Formula	Space group	System	Method	Remark	Result
La2SbSe	R-3m	-	r2SCAN	-	calculated density 6.249 g/cm³; mean nearest-neighbor separation 3.148 Å
IrAlO4	Pmmm	Pmmm order with 50% unlike pairs	r2SCAN	-	calculated density 7.969 g/cm³; mean nearest-neighbor separation 1.898 Å; unit-cell parameter a 6.026 Å; lattice parameter b 6.253 Å; c lattice constant 6.264 Å
Pb2Se4SnZn	Pm	-	HSE06	-	calculated density 5.938 g/cm³; mean nearest-neighbor separation 2.628 Å; unit-cell parameter a 7.193 Å; lattice parameter b 4.015 Å; c lattice constant 9.249 Å; β (conventional cell) 106.8 deg
GaVZn	P63/mmc	-	r2SCAN	-	calculated density 7.214 g/cm³; mean nearest-neighbor separation 2.549 Å; unit-cell parameter a 4.234 Å; c lattice constant 5.516 Å; average of the 14 shortest interatomic distances from the V site 2.800 Å
O6RuSr3	C2/m	-	r2SCAN	-	calculated density 5.193 g/cm³; mean nearest-neighbor separation 2.090 Å; unit-cell parameter a 10.01 Å; lattice parameter b 5.875 Å; c lattice constant 5.998 Å; β (conventional cell) 123.5 deg
C2CsPdRb	P3m1	-	HSE06	-	calculated density 4.075 g/cm³; mean nearest-neighbor separation 2.209 Å; unit-cell parameter a 5.571 Å; c lattice constant 5.289 Å; average of the 2 shortest interatomic distances from the Pd site 2.016 Å
CoGeTa	P42/mmc	-	r2SCAN	-	calculated density 11.01 g/cm³; mean nearest-neighbor separation 2.484 Å
MoZn2Cu	I4/mmm	-	r2SCAN	-	calculated density 8.700 g/cm³; mean nearest-neighbor separation 2.656 Å; unit-cell parameter a 3.947 Å; c lattice constant 7.114 Å; average of the 12 shortest interatomic distances from the Zn site 2.701 Å
BInSb2	P3m1	-	r2SCAN	-	calculated density 6.101 g/cm³; mean nearest-neighbor separation 2.549 Å; unit-cell parameter a 3.703 Å; c lattice constant 16.92 Å; avg. 1NN shell distance (Sb site) 2.507 Å
Fe2NiPdTe8	C2/m	-	PBEsol	-	calculated density 8.031 g/cm³; mean nearest-neighbor separation 2.536 Å; unit-cell parameter a 10.66 Å; lattice parameter b 7.593 Å; c lattice constant 8.450 Å; β (conventional cell) 128.3 deg
PtFeCo6	Cmmm	-	PBEsol	-	calculated density 11.19 g/cm³; mean nearest-neighbor separation 2.454 Å; unit-cell parameter a 5.069 Å; lattice parameter b 13.89 Å; c lattice constant 2.550 Å; average of the 12 shortest interatomic distances from the Pt site 2.571 Å
Au2Pd	Cmcm	-	r2SCAN	-	calculated density 16.64 g/cm³; mean nearest-neighbor separation 2.845 Å; unit-cell parameter a 4.044 Å; lattice parameter b 12.14 Å; c lattice constant 4.069 Å
Sn6AlGa2N3	C2/m	-	r2SCAN	-	calculated density 6.730 g/cm³; mean nearest-neighbor separation 2.580 Å; unit-cell parameter a 5.585 Å; lattice parameter b 9.697 Å; c lattice constant 8.602 Å; β (conventional cell) 102.7 deg
LaTlInSbSe4	P2/m	-	r2SCAN	-	calculated density 6.112 g/cm³; mean nearest-neighbor separation 3.021 Å; unit-cell parameter a 7.465 Å; lattice parameter b 4.282 Å; c lattice constant 8.002 Å; β (conventional cell) 107.9 deg
AlCo3MoNb3	P-6m2	-	r2SCAN	-	calculated density 8.316 g/cm³; mean nearest-neighbor separation 2.595 Å; unit-cell parameter a 5.708 Å; c lattice constant 4.094 Å; average of the 12 shortest interatomic distances from the Nb site 2.761 Å
CuAgAl2S3Te	P1	P1 order with 50% unlike pairs	HSE06	-	calculated density 4.156 g/cm³; mean nearest-neighbor separation 2.319 Å; unit-cell parameter a 6.828 Å; lattice parameter b 6.876 Å; c lattice constant 8.181 Å
FeNi3	I4/mmm	-	PBEsol	-	calculated density 9.099 g/cm³; mean nearest-neighbor separation 2.463 Å; unit-cell parameter a 3.483 Å; c lattice constant 6.976 Å; average of the 12 shortest interatomic distances from the Ni site 2.464 Å
Lu3Sb2Te	P63/mmc	-	r2SCAN	-	calculated density 8.826 g/cm³; mean nearest-neighbor separation 3.003 Å; unit-cell parameter a 4.300 Å; c lattice constant 21.06 Å; average of the 6 shortest interatomic distances from the Lu site 3.042 Å
BiMn2Sb	R-3m	-	r2SCAN	-	calculated density 7.779 g/cm³; mean nearest-neighbor separation 2.841 Å; unit-cell parameter a 4.059 Å; c lattice constant 19.77 Å; average of the 6 shortest interatomic distances from the Mn site 2.866 Å
CrNb4	I4/m	-	r2SCAN	-	calculated density 8.424 g/cm³; mean nearest-neighbor separation 2.712 Å; unit-cell parameter a 7.243 Å; c lattice constant 3.183 Å; average of the 8 shortest interatomic distances from the Cr site 2.712 Å
Co8MoNb2W	P3m1	-	r2SCAN	doubtful: a missing or small moment may come from starting with too little spin, or none	calculated density 10.76 g/cm³; mean nearest-neighbor separation 2.446 Å; unit-cell parameter a 4.670 Å; c lattice constant 7.659 Å; average of the 16 shortest interatomic distances from the Nb site 2.792 Å
Br2Cl4K2Te	I4/mmm	-	HSE06	-	calculated density 2.918 g/cm³; mean nearest-neighbor separation 2.821 Å; unit-cell parameter a 7.357 Å; c lattice constant 10.67 Å; average of the 12 shortest interatomic distances from the K site 3.711 Å
AlSbSe2Te	P3m1	-	r2SCAN+D3(BJ)	-	calculated density 5.647 g/cm³; mean nearest-neighbor separation 2.721 Å; unit-cell parameter a 3.886 Å; c lattice constant 9.767 Å; average of the 6 shortest interatomic distances from the Al site 2.633 Å
MgYAg2	P63/mmc	-	r2SCAN	-	calculated density 6.286 g/cm³; mean nearest-neighbor separation 2.880 Å; unit-cell parameter a 4.714 Å; c lattice constant 9.030 Å; average of the 11 shortest interatomic distances from the Ag site 3.016 Å
Al3S4	C2/m	-	r2SCAN	-	calculated density 2.823 g/cm³; mean nearest-neighbor separation 2.382 Å; unit-cell parameter a 12.88 Å; lattice parameter b 3.496 Å; c lattice constant 6.003 Å; β (conventional cell) 114.4 deg
K2CoF6	Fm-3m	-	r2SCAN	-	calculated density 3.122 g/cm³; mean nearest-neighbor separation 2.076 Å; unit-cell parameter a 8.114 Å; average of the 12 shortest interatomic distances from the K site 2.875 Å
Al3PdRh2Zr3	P-62m	-	r2SCAN	-	calculated density 7.101 g/cm³; mean nearest-neighbor separation 2.660 Å; unit-cell parameter a 7.139 Å; c lattice constant 3.533 Å; average of the 9 shortest interatomic distances from the Rh site 2.756 Å
AlN4RuTi2	P-6m2	-	r2SCAN	-	calculated density 6.066 g/cm³; mean nearest-neighbor separation 2.082 Å; unit-cell parameter a 2.880 Å; c lattice constant 10.67 Å; average of the 6 shortest interatomic distances from the Al site 2.085 Å
Au2HgSe3SiTe	Cm	-	PBEsol	-	calculated density 8.131 g/cm³; mean nearest-neighbor separation 2.445 Å; unit-cell parameter a 8.911 Å; lattice parameter b 8.430 Å; c lattice constant 6.965 Å; β (conventional cell) 129.6 deg
AlGa3S4Sn4	Pm	at 4.5 GPa	rVV10	doubtful: the cells may differ in a second way, such as a distortion that only some of them made, so their differences needn't come from the stated change	calculated density 5.112 g/cm³; mean nearest-neighbor separation 2.440 Å; shortest Sn nearest-neighbour distance 2.685 Å; maximum first-shell bond length around tin 2.748 Å; ΔV/V -11.68 %
Pd7Sb	Fm-3m	-	r2SCAN	-	calculated density 11.56 g/cm³; mean nearest-neighbor separation 2.803 Å; unit-cell parameter a 7.927 Å; average of the 12 shortest interatomic distances from the Pd site 2.803 Å
Hf4Ir4Mo3WZr4	P-43m	+1.5% biaxial strain in the (001) plane	r2SCAN	-	calculated density 13.34 g/cm³; mean nearest-neighbor separation 2.860 Å; shortest Mo nearest-neighbour distance 2.860 Å; maximum first-shell bond length around molybdenum 2.862 Å; lattice strain perpendicular to the (001) planes -1.010 %